Crystal  Case  Functional  Remark  Result
magnesium and titanium co-doped GaN, hexagonal BN-like polymorph with planarity enforced, 8.33% and 8.33% of cation sites respectively  epitaxially strained to the (0001) plane of the wurtzite phase at -2% biaxial strain, single Ga40Mg4Ti4N48 SQS  r2SCAN+rVV10  -  average Bader charge of Ga 1.69 e; average Bader charge of Mg 1.70 e; average Bader charge of Ti 2.05 e; average Bader charge of N -1.72 e
Ga+V co-substituted HfO2 with the tetragonal P42/nmc structure (cation-site fractions: 9.38% Ga, 9.38% V)  stress-free, Hf26Ga3V3O64 SQS supercell, one configuration  r2SCAN+rVV10  the tetragonal cell is distorted, and is tetragonal only on average  average Bader charge of Ga 2.00 e; average Bader charge of Hf 2.73 e; average Bader charge of V 2.36 e; average Bader charge of O -1.31 e
Zn/Ge co-substituted wurtzite GaN with cation-site fractions of 12.5% Zn and 12.5% Ge  stress-free, Ga36Zn6Ge6N48 SQS supercell, one configuration  r2SCAN+rVV10  -  average Bader charge of Ga 1.67 e; average Bader charge of Ge 2.07 e; average Bader charge of Zn 1.12 e; average Bader charge of N -1.65 e
polar orthorhombic (Pca21) Hf0.5Zr0.5O2 with Ga on 12.5% of the cation sites and compensating vacancies on 3.12% of the O sites  clamped to the polar phase's (111) plane at +2% biaxial strain, in its own lowest orientation, one quasi-random Hf14Zr14Ga4O62 cell  r2SCAN+rVV10  the best-oriented polar phase is strongly distorted  average Bader charge of Ga 2.00 e; average Bader charge of Hf 2.72 e; average Bader charge of Zr 2.68 e; average Bader charge of O -1.35 e
lithium and silicon co-doped zinc blende GaN, 12.5 at.% Li and 25 at.% Si on the cation sublattice  stress-free, Ga30Si12Li6N48 SQS supercell, one configuration  r2SCAN+rVV10  -  average Bader charge of Ga 1.65 e; average Bader charge of Li 0.87 e; average Bader charge of Si 3.15 e; average Bader charge of N -1.93 e
tetragonal (P42/nmc) Hf0.5Zr0.5O2 with Ga on 3.12% of the cation sites and P on 3.12% of the cation sites  stress-free, one quasi-random Hf15Zr15GaPO64 cell  r2SCAN+rVV10  -  average Bader charge of Ga 2.00 e; average Bader charge of Hf 2.74 e; average Bader charge of Zr 2.70 e; average Bader charge of P 3.86 e; average Bader charge of O -1.37 e
rock salt GaN with Sr on 4.17% of the cation sites and Ge on 4.17% of the cation sites  stress-free, one quasi-random Ga44Sr2Ge2N48 cell  r2SCAN+rVV10  -  average Bader charge of Ga 1.73 e; average Bader charge of Ge 2.09 e; average Bader charge of Sr 1.42 e; average Bader charge of N -1.74 e
zinc blende GaN with P on 2.08% of the anion sites  stress-free, Ga48PN47 cell  r2SCAN+rVV10  -  average Bader charge of Ga 1.64 e; average Bader charge of N -1.65 e; average Bader charge of P -1.08 e
zinc blende GaN with Be on 12.5% of the cation sites and Hf on 12.5% of the cation sites  stress-free, one quasi-random Ga36Be6Hf6N48 cell  r2SCAN+rVV10  -  average Bader charge of Ga 1.63 e; average Bader charge of Hf 2.31 e; average Bader charge of Be 1.73 e; average Bader charge of N -1.73 e
zinc blende GaN with Sr on 12.5% of the cation sites and Zr on 12.5% of the cation sites  stress-free, one quasi-random Ga36Sr6Zr6N48 cell  r2SCAN+rVV10  -  average Bader charge of Ga 1.61 e; average Bader charge of Zr 2.25 e; average Bader charge of Sr 1.44 e; average Bader charge of N -1.67 e